Simulation summary

* bare W(110) vs. methylated a-SiO2 as a SiOCH model (2.8 nm⁻² Si-CH3, 1.4 nm⁻² OH), initial uptake of bis(ethylcyclopentadienyl)ruthenium after the inhibitor acetic acid (100 Pa; a full layer wherever it stays), precursor at 10 Pa: transition-state theory on rev-vdW-DF2//r2SCAN+rVV10 (no better than guessing on published processes) (remark: this method missed its lab check on sticking probabilities; first steps on ideal surfaces, not a film's selectivity; one patch of a glass that a learned potential made; the slab may have a lower form; this approach missed its lab check on selectivity; uptake on W(110) is rough) log10 of the uptake rate on W(110) over that on SiOCH (150 °C) -13.6, log10 of the uptake rate on W(110) over that on SiOCH (250 °C) -12.2, log10 of the uptake rate on W(110) over that on SiOCH (350 °C) -11.1